Simulation summary

Calculations on NBrCl (P-1) with r2SCAN+rVV10 yield a quadrupole coupling size (Cl) of 51.4 MHz and a highest NQR line (Cl) of 26.5 MHz.